First-principles data

Sc4ZrN5(010) slab [Immm, No. 71], 4.5 Å thick film by PET-MAD-S 1.6 (machine-learned potential) -> surface energy 1.51 J m⁻²
Fe3Pt4Ni2(100) slab [C2/m, No. 12], 11.8 Å thick film by r²SCAN+rVV10 (remark: doubtful: it includes the strain energy of another functional's geometry) -> surface energy 2.52 J m⁻²
Ca2AlSi(010) slab [Amm2, No. 38], 15.5 Å thick film by PET-OMat-S (machine-learned potential) -> surface energy 0.76 J m⁻²
ZrTiPdIn(110) slab [P4mm, No. 99], 6.4 Å thick film by r²SCAN+SOC -> surface energy 1.40 J m⁻²
Tl2CO3(001) slab [C2/m, No. 12], 12.8 Å thick film by HSE06 hybrid DFT -> surface energy 0.10 J m⁻²
Sr2Zn3O5(010) slab [Immm, No. 71], 8.4 Å thick film by DFT-LDA (remark: doubtful: it includes the strain energy of another functional's geometry) -> surface energy 1.14 J m⁻²
AgSbS2(001) slab [P2/c, No. 13], 5.4 Å thick film by DFT (PBEsol) -> surface energy 0.24 J m⁻²
CsThS2F(100) slab [P21/m, No. 11], 7.9 Å thick film by SOGGA -> surface energy 0.47 J m⁻²
Ti2Nb5Mo [I4/mmm], (100) surface, 6.8 Å film by SOGGA (remark: doubtful: it includes the strain energy of another functional's geometry) -> surface energy 2.38 J m⁻²
CaPdPtGe2 [I-4m2], (100) surface, 6.4 Å film by HSE12s+SOC (remark: doubtful: it includes the strain energy of another functional's geometry) -> surface energy 0.96 J m⁻²
Rh2AgZn3(010) slab [Cmmm, No. 65], 6.3 Å thick film by vdW-DF3-opt1 (remark: doubtful: it includes the strain energy of another functional's geometry) -> surface energy 1.81 J m⁻²
Rb2PdPtO4(010) slab [Amm2, No. 38], 9.7 Å thick film by SevenNet-l3i5 (machine-learned potential) -> surface energy 0.16 J m⁻²
Ba2SnTe3 [C2/c], (001) surface, 9.0 Å film by HISS (remark: doubtful: it includes the strain energy of another functional's geometry) -> surface energy 0.28 J m⁻²
BeZnTe2 [Cm], (010) surface, 8.2 Å film by DFT (PBEsol) -> surface energy 0.39 J m⁻²
SrPdCuGe2(100) slab [I-4m2, No. 119], 6.5 Å thick film by HSE12 (remark: doubtful: it includes the strain energy of another functional's geometry) -> surface energy 1.03 J m⁻²
YRh2Bi2(010) slab [Pmmn, No. 59], 7.1 Å thick film by HSE06 hybrid DFT (remark: doubtful: it includes the strain energy of another functional's geometry) -> surface energy 0.85 J m⁻²
Si2CGe(100) slab [C2, No. 5], 6.9 Å thick film by rMS-RPBEl (remark: doubtful: it includes the strain energy of another functional's geometry) -> surface energy 1.12 J m⁻²
Co5Pd [P4/mmm], (110) surface, 5.4 Å film by DFT (PBEsol) -> surface energy 2.59 J m⁻²
Ta2WMn [P4/mmm], (110) surface, 11.0 Å film by r2SCAN meta-GGA (remark: doubtful: a missing or small moment may come from starting with too little spin, or none) -> surface energy 3.12 J m⁻²
Ga4AlN3P2 [C2], (100) surface, 3.8 Å film by DFT (PBEsol) -> surface energy 1.55 J m⁻²
ScPd5Ag2(100) slab [I4/mmm, No. 139], 4.0 Å thick film by MACE-MPA-0 (machine-learned potential) -> surface energy 1.28 J m⁻²
Pb4CdS5(001) slab [I4/m, No. 87], 11.7 Å thick film by HISS (remark: doubtful: it includes the strain energy of another functional's geometry) -> surface energy 0.12 J m⁻²
Nb5CrMn4(110) slab [P4/mmm, No. 123], 8.6 Å thick film by AM05 (remark: doubtful: it includes the strain energy of another functional's geometry) -> surface energy 3.08 J m⁻²
Ti3Sn(110) slab [Cmcm, No. 63], 15.0 Å thick film by DFT-LDA (remark: doubtful: it includes the strain energy of another functional's geometry) -> surface energy 1.83 J m⁻²